Simulation summary

We ran DFT (r2SCAN) on TlCu2O10Se2 (space group C2/m) and found that its bulk modulus is 24 GPa.

We ran r2SCAN+rVV10 on calcium lanthanum indium telluride (CaLa2In3Te6) (space group C2/m) and found that its electrons per atom (filled shells, La 5d) is 1.9, its electrons per atom (filled shells, La 4f) is 0.2, its band centre from the Fermi level (filled shells, La 4f) is -1.61 eV, its electrons per atom (filled shells, In 5s) is 1.8, its band centre from the Fermi level (filled shells, In 5s) is -3.34 eV and its electrons per atom (filled shells, In 5p) is 1.2.

When Eu2ZnAl7 intermetallic (space group P4mm) is calculated with DFT (r2SCAN), the volume is 20.4 Å³ per atom.

We ran hybrid DFT (HSE06) on ordered Cs0.5K0.5NiCl4 (space group R-3) and found that its sizes of the largest moments within atomic spheres (Ni) is 1.91 μB and its sizes of the largest moments within atomic spheres (Cl) is 0.19 μB.